Relaxed structures from a DFT study of these cases:
- W on Ga's site with added H near the interface of amorphous Al2O3 on β-Ga2O3(-201)
- W on Ga's site near the interface of amorphous Al2O3 on β-Ga2O3(-201)

They can include metastable forms and reference structures, such as a clean host or a free molecule. Learned potentials proposed many of the starting structures, and made any amorphous part.

A periodic cell (Al48Ga59HO162W, charge +1, net moment 3 μB), relaxed in r2SCAN:
271
Lattice="10.5862 0 0 0.3246 10.5813 0 0 0 25.3893" pbc="T T T"
Al 0.463 9.947 -0.001
Ga 5.978 8.681 0.114
Ga 3.685 6.659 0.198
Ga 9.876 2.273 0.319
Ga 7.829 0.146 0.398
Ga 1.689 4.251 0.409
O 3.373 4.861 0.829
O 5.446 6.951 0.796
O 7.605 9.085 1.043
O 0.979 2.695 1.077
O 0.396 5.527 1.066
O 4.77 9.947 1.105
O 9.593 0.477 1.162
O 3.877 1.91 1.232
O 6.201 4.021 1.157
O 8.385 6.138 1.157
O 6.652 1.429 1.263
O 2.621 7.688 1.282
O 10.494 8.497 1.306
O 1.854 10.436 1.295
O 8.808 3.388 1.402
Ga 6.457 5.881 2.011
Ga 4.339 3.764 2.08
Ga 3.222 9.275 2.132
Ga 2.072 1.61 2.191
Ga 1.039 7.173 2.209
Ga 8.692 8.024 2.175
Ga 5.092 0.786 2.392
Ga 7.272 2.893 2.469
Ga 9.375 4.945 2.464
Ga 10.839 10.123 2.59
O 4.938 5.318 3.127
O 2.768 3.195 3.185
O 9.894 6.716 3.25
O 7.121 7.36 3.157
O 3.318 0.376 3.274
O 5.504 2.521 3.323
O 7.66 4.638 3.349
O 2.072 6.046 3.422
O 1.509 8.852 3.389
O 0.633 1.075 3.473
O 4.254 8.231 3.478
O 9.28 9.44 3.461
O 6.454 10.258 3.522
O 8.326 1.757 3.589
O 10.513 3.929 3.561
Ga 3.787 6.504 3.949
Ga 1.648 4.37 4.042
Ga 5.989 8.533 4.008
Ga 10.008 2.261 4.135
Ga 7.804 0.092 4.151
Ga 3.179 0.622 5.071
Ga 9.732 6.881 5.114
Ga 5.401 2.661 5.175
Ga 7.549 4.776 5.193
Ga 1.259 8.97 5.176
O 4.861 0.984 5.715
O 7.088 3.085 5.742
O 9.246 5.219 5.724
O 0.825 7.304 5.732
O 1.966 1.656 5.94
O 4.312 3.924 5.903
O 1.44 4.568 5.905
O 6.431 5.988 5.95
O 3.676 6.659 5.864
O 8.603 8.064 5.944
O 5.843 8.71 5.9
O 2.928 9.564 5.917
O 7.669 0.254 5.992
O 9.839 2.402 5.983
O 10.743 10.176 5.98
H 2.56 9.974 6.797
Ga 1.89 6.277 6.947
Ga 0.415 1.146 7.001
Ga 8.099 2.032 7.004
W 2.671 3.282 7.01
Ga 10.245 4.17 6.989
Ga 4.913 5.397 6.971
Ga 7.087 7.487 6.979
Ga 4.175 8.265 6.967
Ga 9.208 9.581 7.01
Ga 6.252 10.483 6.959
O 2.544 7.798 7.946
O 9.315 0.763 8.013
O 6.577 1.417 8.005
O 0.833 2.857 8.004
O 8.72 3.57 8.018
O 3.157 5.116 7.989
O 0.364 5.66 8.013
O 5.328 7.1 8.011
O 7.463 9.22 7.996
O 4.731 9.837 7.963
O 1.968 10.551 8.082
O 3.823 2.077 8.246
O 5.91 4.296 8.23
O 8.107 6.414 8.224
O 10.284 8.514 8.22
Ga 3.306 0.436 8.835
Ga 5.466 2.615 8.834
Ga 7.585 4.761 8.831
Ga 9.791 6.841 8.818
Ga 1.383 8.927 8.815
Ga 9.192 0.911 9.88
Ga 0.781 3.039 9.879
Ga 2.988 5.169 9.873
Ga 5.185 7.252 9.888
Ga 7.344 9.37 9.867
O 0.337 1.317 10.358
O 2.505 3.463 10.361
O 4.683 5.581 10.448
O 6.879 7.686 10.433
O 9.042 9.802 10.413
O 5.845 0.001 10.599
O 8.034 2.119 10.629
O 10.213 4.244 10.63
O 4.003 8.451 10.613
O 1.26 9.099 10.645
O 3.11 0.622 10.652
O 5.304 2.774 10.681
O 7.476 4.898 10.689
O 1.825 6.356 10.653
O 9.675 6.995 10.674
Ga 1.35 0.283 11.655
Ga 6.482 1.528 11.668
Ga 3.533 2.421 11.669
Ga 8.665 3.663 11.675
Ga 5.704 4.529 11.732
Ga 0.261 5.772 11.696
Ga 7.894 6.632 11.732
Ga 2.457 7.876 11.683
Ga 10.08 8.737 11.682
Ga 4.644 9.984 11.662
O 1.978 1.828 12.623
O 10.7 10.293 12.628
O 4.728 1.167 12.72
O 6.936 3.295 12.747
O 4.123 3.959 12.668
O 6.326 6.07 12.715
O 8.533 8.174 12.678
O 2.875 9.609 12.682
O 7.524 0.439 12.83
O 9.725 2.572 12.816
O 1.31 4.679 12.838
O 9.124 5.414 12.778
O 0.693 7.541 12.789
O 5.692 8.903 12.832
O 3.47 6.844 12.945
Ga 9.215 0.905 13.363
Ga 0.82 3.012 13.404
Ga 7.371 9.349 13.432
Ga 2.968 5.155 13.47
Ga 5.162 7.271 13.485
Al 4.668 1.209 14.53
Al 2.795 9.732 14.456
Al 6.889 3.381 14.55
Al 9.139 5.497 14.608
Al 0.566 7.643 14.612
O 4.456 10.148 14.941
O 6.298 1.756 14.996
O 1.296 0.257 15.139
O 8.551 3.872 15.072
O 0.193 5.971 15.111
O 9.083 0.986 15.191
O 0.739 2.927 15.225
O 5.666 4.533 15.209
O 2.169 8.234 15.168
O 2.882 5.053 15.272
O 8.01 6.68 15.314
O 5.33 7.374 15.323
O 7.264 9.493 15.264
O 3.524 2.312 15.352
O 9.986 8.758 15.397
Al 6.433 6.073 15.931
Al 1.855 1.722 16.015
Al 7.303 0.678 16.123
Al 4.064 3.897 16.103
Al 9.639 2.736 16.221
Al 5.561 9.055 16.176
Al 10.496 10.356 16.18
Al 8.46 8.296 16.432
Al 1.358 5.154 16.452
Al 2.343 8.309 16.979
O 5.644 0.134 17.061
O 0.109 1.38 17.124
O 7.969 2.26 17.064
O 10.472 4.179 17.186
O 8.723 10.203 17.238
O 1.501 6.781 17.344
O 6.747 8.078 17.339
O 3.951 9.053 17.263
O 2.645 4.166 17.431
O 6.933 5.242 17.395
O 2.607 1.04 17.547
O 1.04 9.462 17.45
O 5.093 3.511 17.663
O 9.309 7.188 17.701
Al 4.094 0.146 17.921
Al 6.973 3.401 18.096
Al 1.079 0.43 18.286
Al 8.213 5.935 18.365
Al 3.81 4.11 18.723
Al 0.323 7.414 18.686
Al 7.79 0.533 18.822
Al 10.214 4.097 18.919
O 8.462 4.247 18.991
Al 6.625 8.264 19.114
O 6.622 1.908 19.169
O 10.7 5.74 19.552
O 2.104 7.903 19.615
O 4.367 0.439 19.67
O 4.175 5.557 19.658
O 7.481 6.799 19.72
O 4.924 8.333 19.716
O 7.541 9.627 19.708
O 9.142 0.681 19.889
O 0.464 2.863 19.853
O 10.299 8.578 19.919
O 1.167 0.166 19.954
O 3.491 2.933 20.002
Al 3.606 7.17 20.112
Al 5.213 2.059 20.279
Al 1.94 3.06 20.812
Al 1.231 9.099 20.842
Al 4.409 9.706 20.794
Al 10.529 1.269 20.895
Al 9.055 9.597 20.859
O 5.819 3.715 20.967
Al 5.033 5.295 21.332
Al 0.329 5.815 21.298
Al 7.988 6.488 21.39
O 1.666 4.652 21.661
O 9.245 5.235 21.84
O 4.083 6.854 21.802
O 2.91 9.419 21.765
O 1.573 1.816 21.947
O 8.644 8.026 21.919
O 10.599 10.235 21.92
O 5.397 1.473 21.98
O 0.908 7.316 21.996
O 6.409 6.235 22.075
O 5.532 9.313 22.094
O 9.495 2.207 22.233
O 8.14 10.54 22.319
Al 6.157 0.064 22.743
Al 5.613 3.136 22.756
O 4.297 4.409 22.767
Al 5.482 7.633 22.82
Al 8.894 3.734 22.889
Al 9.259 0.643 23.199
Al 2.654 4.756 23.154
O 7.197 3.71 23.49
Al 3.106 9.401 23.549
Al 1.742 1.714 23.665
Al 0.978 7.364 23.726
Al 8.625 8.291 23.663
O 6.918 7.958 23.993
O 3.056 0.524 24.099
O 2.07 3.4 24.14
O 2.185 6.117 24.22
O 9.864 7.041 24.238
O 4.265 8.144 24.192
O 1.528 8.944 24.259
O 0.239 1.028 24.351
O 5.274 2.424 24.407
O 9.759 4.136 24.412
O 9.41 9.727 24.4
O 6.203 10.498 24.505
O 8.255 1.675 24.673
Al 4.49 0.979 25.128
Al 6.823 2.891 25.136
Al 9.577 5.657 25.287

A periodic cell (Al48Ga59HO162W, charge +4), relaxed in r2SCAN:
271
Lattice="10.5862 0 0 0.3246 10.5813 0 0 0 25.3893" pbc="T T T"
Al 0.475 9.954 0.006
Ga 5.992 8.676 0.108
Ga 3.699 6.668 0.175
Ga 9.91 2.292 0.301
Ga 7.866 0.142 0.405
Ga 1.699 4.277 0.353
O 5.455 6.944 0.822
O 3.376 4.872 0.855
O 1.005 2.734 1.111
O 6.225 4 1.141
O 0.394 5.536 1.074
O 8.388 6.133 1.141
O 7.604 9.099 1.077
O 4.786 9.896 1.135
O 9.627 0.5 1.21
O 3.909 1.89 1.217
O 6.677 1.385 1.303
O 2.645 7.674 1.312
O 10.509 8.519 1.315
O 1.874 10.459 1.341
O 8.86 3.361 1.45
Ga 4.38 3.742 2.018
Ga 6.482 5.876 1.992
Ga 2.129 1.607 2.142
Ga 3.245 9.257 2.144
Ga 1.039 7.193 2.181
Ga 8.715 8.038 2.154
Ga 5.135 0.725 2.345
Ga 7.292 2.869 2.426
Ga 9.386 4.957 2.414
Ga 10.879 10.148 2.619
O 2.825 3.161 3.185
O 4.967 5.262 3.165
O 9.908 6.727 3.225
O 7.171 7.332 3.184
O 3.37 0.355 3.278
O 5.521 2.494 3.307
O 7.668 4.626 3.318
O 1.521 8.874 3.403
O 2.061 6.064 3.46
O 4.29 8.175 3.514
O 9.317 9.447 3.488
O 0.7 1.149 3.588
O 10.487 3.975 3.603
O 6.447 10.243 3.592
O 8.289 1.775 3.665
Ga 1.655 4.351 3.853
Ga 3.8 6.461 3.917
Ga 6.027 8.489 4.016
Ga 9.964 2.299 4.109
Ga 7.817 0.069 4.159
H 1.615 1.712 4.997
Ga 3.406 0.298 5.084
Ga 5.475 2.556 5.114
Ga 7.549 4.792 5.126
Ga 9.731 6.924 5.057
Ga 1.371 8.99 5.211
O 9.244 5.245 5.686
O 0.838 7.301 5.694
O 4.931 0.955 5.798
O 2.136 1.62 5.843
O 7.064 3.132 5.788
O 1.576 4.283 5.836
O 3.069 9.367 5.808
O 6.44 6.008 5.904
O 3.626 6.443 5.949
O 8.616 8.078 5.938
O 5.862 8.699 5.935
O 7.711 0.272 6.02
O 9.941 2.415 6.023
O 4.199 3.682 5.989
O 10.795 10.173 6.007
Ga 10.141 4.178 6.943
Ga 8.088 2.013 7.015
Ga 5.001 5.496 6.958
Ga 1.855 6.418 6.957
Ga 7.111 7.514 6.976
Ga 4.143 8.363 7.004
Ga 9.238 9.564 7.012
Ga 6.31 10.447 7.004
Ga 0.4 1.061 7.094
W 2.703 3.388 7.059
O 0.378 5.624 7.897
O 9.305 0.785 8.038
O 6.539 1.442 8.012
O 1.047 2.849 7.979
O 8.714 3.56 8.022
O 5.291 7.119 8.002
O 2.563 7.78 8.015
O 7.489 9.218 8.014
O 4.748 9.892 8.008
O 3.687 2.144 8.134
O 3.005 4.866 8.068
O 1.578 0.042 8.188
O 5.861 4.303 8.164
O 8.123 6.38 8.177
O 10.319 8.465 8.184
Ga 5.455 2.622 8.847
Ga 7.559 4.761 8.835
Ga 9.8 6.813 8.818
Ga 1.378 8.96 8.832
Ga 3.253 0.409 8.853
Ga 9.16 0.924 9.926
Ga 5.15 7.287 9.903
Ga 7.336 9.374 9.906
Ga 0.762 3.045 9.967
Ga 2.973 5.141 10.21
O 0.314 1.333 10.348
O 2.511 3.405 10.344
O 4.708 5.57 10.374
O 6.868 7.671 10.386
O 9.05 9.794 10.381
O 5.833 0.016 10.596
O 3.115 0.654 10.648
O 7.994 2.149 10.608
O 5.26 2.77 10.649
O 10.184 4.285 10.578
O 3.967 8.481 10.6
O 7.443 4.896 10.67
O 1.774 6.393 10.652
O 9.658 6.999 10.653
O 1.243 9.118 10.654
Ga 1.326 0.296 11.681
Ga 6.468 1.536 11.69
Ga 3.525 2.396 11.723
Ga 8.64 3.68 11.685
Ga 0.209 5.813 11.745
Ga 7.863 6.656 11.734
Ga 2.422 7.922 11.72
Ga 10.06 8.76 11.698
Ga 4.637 9.995 11.681
Ga 5.705 4.546 11.755
O 1.943 1.848 12.613
O 4.058 4.03 12.572
O 8.504 8.194 12.648
O 10.673 10.318 12.615
O 4.72 1.188 12.729
O 6.9 3.305 12.739
O 6.295 6.097 12.686
O 2.863 9.634 12.684
O 7.528 0.437 12.803
O 9.722 2.578 12.774
O 1.31 4.677 12.783
O 9.096 5.424 12.758
O 0.667 7.556 12.795
O 5.695 8.901 12.805
O 3.465 6.843 12.901
Ga 9.201 0.926 13.387
Ga 0.797 3.032 13.427
Ga 2.934 5.185 13.509
Ga 5.141 7.29 13.503
Ga 7.36 9.363 13.456
Al 2.779 9.747 14.478
Al 4.662 1.207 14.567
Al 6.877 3.389 14.573
Al 9.118 5.511 14.619
Al 0.549 7.656 14.649
O 4.451 10.14 14.92
O 6.297 1.757 14.976
O 8.549 3.877 15.036
O 1.282 0.285 15.123
O 0.182 5.969 15.085
O 9.073 1 15.197
O 0.728 2.955 15.231
O 5.645 4.547 15.192
O 2.16 8.242 15.169
O 3.51 2.327 15.339
O 2.867 5.065 15.286
O 7.984 6.695 15.293
O 5.306 7.383 15.324
O 7.25 9.503 15.27
O 9.962 8.775 15.398
Al 6.417 6.087 15.941
Al 1.837 1.738 16.026
Al 7.281 0.701 16.147
Al 4.054 3.9 16.118
Al 9.619 2.754 16.233
Al 5.543 9.064 16.19
Al 10.477 10.37 16.196
Al 8.441 8.309 16.445
Al 1.336 5.154 16.472
O 5.615 0.157 17.04
O 7.944 2.299 17.029
Al 2.332 8.316 17.001
O 0.099 1.398 17.122
O 10.446 4.193 17.188
O 8.703 10.224 17.25
O 1.471 6.789 17.328
O 6.729 8.085 17.338
O 3.939 9.067 17.262
O 2.631 4.165 17.432
O 6.935 5.241 17.384
O 1.029 9.482 17.44
O 2.597 1.054 17.546
O 5.083 3.518 17.658
O 9.291 7.192 17.693
Al 4.08 0.159 17.928
Al 6.963 3.406 18.101
Al 1.071 0.445 18.288
Al 8.209 5.928 18.366
Al 3.801 4.112 18.726
Al 0.304 7.407 18.684
Al 7.777 0.513 18.855
Al 10.198 4.09 18.927
O 8.447 4.241 18.999
Al 6.614 8.25 19.121
O 6.619 1.896 19.155
O 10.686 5.738 19.547
O 2.103 7.904 19.592
O 4.364 0.436 19.673
O 4.171 5.558 19.656
O 7.473 6.787 19.719
O 4.917 8.328 19.723
O 7.53 9.611 19.727
O 0.454 2.851 19.848
O 9.13 0.666 19.916
O 10.299 8.571 19.919
O 1.16 0.161 19.953
O 3.49 2.927 19.997
Al 3.597 7.167 20.113
Al 5.21 2.052 20.269
Al 1.936 3.052 20.797
Al 1.235 9.093 20.831
Al 4.404 9.701 20.793
Al 10.531 1.258 20.895
O 5.821 3.714 20.947
Al 9.059 9.575 20.861
Al 5.037 5.295 21.318
Al 0.335 5.817 21.289
Al 7.99 6.474 21.386
O 1.667 4.647 21.648
O 9.259 5.231 21.847
O 4.076 6.846 21.808
O 2.904 9.41 21.763
O 1.571 1.808 21.936
O 8.653 8.01 21.912
O 10.605 10.221 21.936
O 5.417 1.47 21.976
O 0.928 7.313 21.992
O 6.411 6.23 22.077
O 5.51 9.311 22.114
O 9.503 2.194 22.247
O 8.147 10.494 22.362
Al 6.155 0.054 22.743
Al 5.626 3.142 22.722
O 4.311 4.408 22.761
Al 5.484 7.62 22.814
Al 8.915 3.734 22.874
Al 2.666 4.76 23.124
Al 9.273 0.632 23.194
O 7.216 3.712 23.464
Al 3.117 9.392 23.539
Al 1.75 1.71 23.645
Al 8.626 8.321 23.64
Al 0.986 7.371 23.717
O 6.927 7.963 24
O 3.058 0.518 24.096
O 2.088 3.395 24.125
O 2.172 6.092 24.239
O 9.873 7.067 24.236
O 4.266 8.12 24.209
O 1.546 8.941 24.284
O 0.256 1.037 24.376
O 5.288 2.441 24.394
O 9.765 4.127 24.43
O 9.418 9.741 24.437
O 6.195 10.501 24.515
O 8.265 1.689 24.705
Al 4.497 1.001 25.076
Al 6.846 2.905 25.077
Al 9.585 5.677 25.257

A periodic cell (Al48Ga59HO162W, charge +4), relaxed in r2SCAN:
271
Lattice="10.5862 0 0 0.3246 10.5813 0 0 0 25.3893" pbc="T T T"
Ga 5.991 8.665 0.108
Ga 3.697 6.66 0.166
Ga 9.913 2.276 0.312
Ga 7.857 0.129 0.388
Ga 1.695 4.266 0.357
O 3.373 4.869 0.85
O 5.449 6.936 0.831
O 1.008 2.729 1.134
O 0.391 5.522 1.082
O 7.598 9.088 1.078
O 4.788 9.922 1.116
O 9.618 0.483 1.195
O 3.913 1.904 1.228
O 6.221 3.996 1.16
O 8.382 6.122 1.152
O 6.692 1.389 1.304
O 2.646 7.671 1.293
O 10.497 8.502 1.302
O 1.875 10.445 1.316
O 8.863 3.359 1.456
Ga 4.381 3.738 1.999
Ga 6.477 5.863 2.002
Ga 3.238 9.266 2.111
Ga 2.118 1.594 2.174
Ga 1.035 7.191 2.165
Ga 8.703 8.016 2.151
Ga 5.141 0.737 2.351
Ga 7.318 2.85 2.448
Ga 9.385 4.941 2.438
Ga 10.867 10.126 2.602
O 2.851 3.181 3.22
O 4.933 5.254 3.194
O 9.894 6.705 3.228
O 7.151 7.324 3.191
O 3.363 0.38 3.262
O 5.56 2.475 3.33
O 7.656 4.617 3.333
O 2.052 6.074 3.431
O 1.513 8.841 3.379
O 0.693 1.072 3.549
O 4.291 8.222 3.473
O 9.31 9.414 3.483
O 10.492 3.952 3.64
O 6.465 10.257 3.588
O 8.348 1.768 3.694
Ga 1.649 4.366 3.846
Ga 3.783 6.522 3.879
Ga 6.023 8.511 4.011
Ga 7.843 0.062 4.155
Ga 10.048 2.251 4.161
H 4.014 4.113 4.983
Ga 3.286 0.406 5.063
Ga 5.585 2.441 5.137
Ga 7.505 4.788 5.14
Ga 9.715 6.914 5.057
Ga 1.356 8.951 5.184
O 9.213 5.232 5.683
O 0.819 7.277 5.7
O 4.884 0.918 5.798
O 7.132 3.091 5.806
O 4.306 3.744 5.838
O 1.721 4.412 5.842
O 3.016 9.443 5.794
O 3.645 6.531 5.882
O 8.573 8.043 5.936
O 5.841 8.687 5.925
O 7.689 0.257 6.022
O 2.229 1.756 5.986
O 6.391 5.96 5.957
O 10.738 10.125 5.962
O 10.029 2.425 6.086
Ga 1.892 6.323 6.9
Ga 4.106 8.354 6.941
Ga 0.332 0.97 7.04
Ga 10.035 4.225 7.002
Ga 4.909 5.471 7.025
Ga 7.063 7.472 6.984
Ga 9.185 9.517 7.005
Ga 6.272 10.414 6.998
Ga 8.066 1.982 7.071
W 2.513 3.207 7.071
O 0.364 5.617 7.899
O 9.284 0.766 8.041
O 6.512 1.412 8.02
O 3.129 4.9 7.96
O 5.271 7.126 8.005
O 2.535 7.766 7.959
O 7.46 9.198 8.013
O 4.707 9.882 7.991
O 3.747 2.224 8.147
O 1.048 2.97 8.097
O 8.685 3.534 8.073
O 1.553 0.078 8.162
O 5.884 4.284 8.177
O 8.131 6.366 8.181
O 10.302 8.477 8.182
Ga 3.252 0.436 8.826
Ga 9.805 6.82 8.821
Ga 1.384 8.95 8.796
Ga 5.478 2.629 8.88
Ga 7.54 4.772 8.868
Ga 9.157 0.936 9.936
Ga 5.156 7.292 9.902
Ga 7.333 9.38 9.906
Ga 2.977 5.181 9.957
Ga 0.785 3.06 10.197
O 0.32 1.329 10.334
O 2.542 3.454 10.347
O 4.69 5.585 10.384
O 6.873 7.676 10.39
O 9.047 9.804 10.378
O 5.835 0.028 10.596
O 3.117 0.674 10.619
O 7.993 2.162 10.617
O 10.161 4.308 10.615
O 1.786 6.382 10.609
O 3.973 8.492 10.591
O 1.254 9.121 10.624
O 5.273 2.785 10.679
O 7.433 4.913 10.696
O 9.661 7.011 10.654
Ga 1.337 0.283 11.665
Ga 6.47 1.545 11.705
Ga 3.543 2.43 11.725
Ga 8.618 3.701 11.725
Ga 0.221 5.832 11.745
Ga 7.859 6.665 11.749
Ga 2.435 7.907 11.682
Ga 10.061 8.762 11.684
Ga 4.637 10.007 11.671
Ga 5.684 4.566 11.768
O 1.916 1.887 12.548
O 4.093 4.006 12.646
O 8.509 8.205 12.65
O 10.679 10.319 12.601
O 4.709 1.186 12.728
O 6.288 6.111 12.697
O 2.866 9.646 12.668
O 7.533 0.443 12.807
O 9.732 2.579 12.77
O 6.908 3.315 12.755
O 1.307 4.68 12.781
O 9.092 5.441 12.774
O 0.678 7.559 12.777
O 5.694 8.911 12.802
O 3.459 6.856 12.9
Ga 9.211 0.924 13.386
Ga 0.797 3.044 13.448
Ga 2.939 5.189 13.488
Ga 5.132 7.305 13.507
Ga 7.358 9.369 13.456
Al 2.781 9.753 14.466
Al 4.661 1.212 14.566
Al 6.877 3.397 14.586
Al 9.117 5.521 14.628
Al 0.553 7.662 14.637
O 4.451 10.144 14.918
O 6.295 1.761 14.977
O 8.554 3.883 15.041
O 1.289 0.298 15.109
O 0.184 5.978 15.082
O 9.076 1.004 15.194
O 0.733 2.961 15.242
O 5.65 4.557 15.204
O 2.16 8.251 15.161
O 3.508 2.33 15.339
O 2.863 5.069 15.272
O 7.984 6.705 15.301
O 5.303 7.391 15.328
O 7.25 9.508 15.27
O 9.965 8.779 15.391
Al 1.843 1.739 16.031
Al 6.416 6.099 15.951
Al 7.279 0.703 16.146
Al 4.053 3.91 16.111
Al 9.619 2.759 16.238
Al 5.542 9.069 16.191
Al 10.473 10.373 16.198
Al 8.443 8.308 16.444
Al 1.341 5.161 16.466
O 5.616 0.16 17.042
O 7.944 2.301 17.027
Al 2.333 8.322 16.992
O 0.1 1.4 17.122
O 10.449 4.199 17.188
O 8.705 10.226 17.247
O 1.476 6.795 17.326
O 6.729 8.084 17.337
O 3.939 9.071 17.263
O 2.636 4.173 17.427
O 6.938 5.245 17.389
O 1.032 9.488 17.434
O 2.598 1.056 17.549
O 5.086 3.519 17.656
O 9.296 7.194 17.694
Al 4.081 0.161 17.932
Al 6.963 3.408 18.102
Al 1.07 0.447 18.29
Al 8.216 5.928 18.368
Al 3.805 4.112 18.724
Al 0.31 7.405 18.686
Al 7.778 0.514 18.855
Al 10.202 4.088 18.927
O 8.451 4.239 19
Al 6.617 8.248 19.121
O 6.621 1.898 19.157
O 10.688 5.736 19.548
O 2.103 7.9 19.597
O 4.368 0.436 19.676
O 4.174 5.556 19.66
O 7.479 6.787 19.72
O 4.92 8.326 19.725
O 7.533 9.61 19.724
O 0.459 2.849 19.846
O 9.135 0.666 19.911
O 10.3 8.571 19.919
O 1.164 0.159 19.953
O 3.494 2.927 19.995
Al 3.599 7.165 20.115
Al 5.213 2.053 20.274
Al 1.941 3.048 20.796
Al 1.236 9.091 20.831
Al 4.408 9.7 20.794
Al 10.533 1.257 20.895
Al 9.061 9.575 20.861
O 5.823 3.71 20.957
Al 5.037 5.291 21.322
Al 0.336 5.81 21.291
Al 7.993 6.47 21.386
O 1.668 4.64 21.651
O 4.079 6.844 21.81
O 2.907 9.406 21.762
O 1.577 1.805 21.937
O 9.259 5.226 21.851
O 8.653 8.008 21.914
O 10.608 10.221 21.934
O 5.414 1.468 21.981
O 0.925 7.306 21.993
O 6.414 6.226 22.076
O 5.514 9.309 22.117
O 9.506 2.194 22.246
O 8.149 10.503 22.348
Al 6.16 0.054 22.741
Al 5.626 3.138 22.734
O 4.311 4.405 22.768
Al 5.488 7.617 22.812
Al 8.915 3.728 22.882
Al 2.663 4.75 23.129
Al 9.273 0.631 23.19
O 7.216 3.709 23.478
Al 3.118 9.386 23.537
Al 1.755 1.701 23.645
Al 8.629 8.303 23.645
Al 0.984 7.361 23.717
O 6.928 7.951 24.002
O 3.065 0.51 24.097
O 2.086 3.386 24.131
O 2.172 6.086 24.237
O 9.871 7.051 24.241
O 4.272 8.118 24.211
O 1.545 8.933 24.276
O 0.258 1.032 24.375
O 5.289 2.431 24.406
O 9.768 4.117 24.437
O 9.415 9.732 24.426
O 6.217 10.498 24.517
O 8.27 1.685 24.702
Al 4.501 0.985 25.09
Al 6.848 2.893 25.091
Al 9.58 5.663 25.268
Al 0.476 9.948 25.385
